## ZnGe<sub>3</sub>AsF in Imma, #74
HSE06 results
computed minimum direct energy gap: 0.38 eV
mass density: 5.03 g/cm3

## LaSnI in P-3m1
r2SCAN+rVV10 results
mass density: 5.74 g/cm3
E<sub>compound</sub> − E<sub>competing</sub> phases: 142 meV/atom
cohesive energy: 4.20 eV per atom
electronic DOS g(E<sub>F</sub>): 0.37 per eV per atom

## quartz-type GeO<sub>2</sub>
r2SCAN+rVV10 results
shear elastic modulus: 27 GPa
Young's modulus E: 67 GPa
expt.: GeO2 (amorphous): shear modulus = 18.7 GPa (glass, listed for glass transition range); GeO2 (amorphous, vitreous): Young's modulus = 43.3 GPa (298 K)

## ZnBaSbF in P4/nmm, #129
HSE06 results
computed minimum direct energy gap: 0.11 eV